Simulation summary

According to GGA-PBEsol, oxygen migration along a Σ5 [001](210) symmetric tilt grain boundary of bcc-Nb (remark: the same calculation in r2SCAN missed its lab check) has a segregation energy from the Nb lattice interior, most stable bulk site as reference (negative = stable segregation) of -0.47 eV.